DFT results

At the r2SCAN on HSE06 geometries level, Ru_{Al} in Al1 N1 (charge -2, spin 3/2, about C3v symmetry, nucleus: Al with 4 N at 1.87 to 1.91 Å, 5.26 Å from the atom with the most spin, mean of 6 alike) shows a ²⁷Al CQ of 2.22 MHz and a site spin magnetisation (Voronoi-cell integration) of 0.002 electrons.
According to r2SCAN on HSE06 geometries, a nearest-neighbor F_{O}–Ga_{Al} pair in θ-Al₂O₃ (No. 12) (charge 0, spin 1/2, on the Al site with 4 O at a mean 1.77 Å and the O site with 3 Al at a mean 1.83 Å, about Cs symmetry, nucleus: Al with 6 O at 1.82 to 2.02 Å, 3.25 Å from the atom with the most spin, mean of 2 alike) (remark: this charge is never the stable one) has a ²⁷Al CQ of -4.79 MHz and a site spin magnetisation (Voronoi-cell integration) of 0.005 electrons.